First-principles data

Crystal; System; Method; Remark; Charge-state transition level (3+/2+) referenced to the VBM [eV]; Charge-state transition level (2+/+) referenced to the VBM [eV]; Charge-state transition level (+/0) referenced to the VBM [eV]; Charge-state transition level (0/−) referenced to the VBM [eV]
interstitially incorporated Rh in amorphous La₂Si₂O₇; mean over cells' lowest sites; PBEsol on r2SCAN geometries; "not checked against measurements; a learned potential made the glass"; 1.09; 1.43; 2.52; 2.61